- RuAl (ruthenium aluminide) (Pm-3m), iodine trapped by the ruthenium vacancy, I with 7 Ru and 7 Al neighbors, one Al leaving its site to form the antisite Al_Ru: PBEsol on rescaled r²SCAN geometries (remark: not checked against measurements; the lowest interstitial has a host atom off its site, which may take a high barrier to reach; the small cell strains the interstitial, raising its energy) binding energy E_b between the vacancy and the I interstitial (zero-point vibrations omitted, positive if binding is favourable) 6.20 eV, energy released when the vacancy captures an interstitial I atom (positive if exothermic, with r²SCAN zero-point correction) 6.20 eV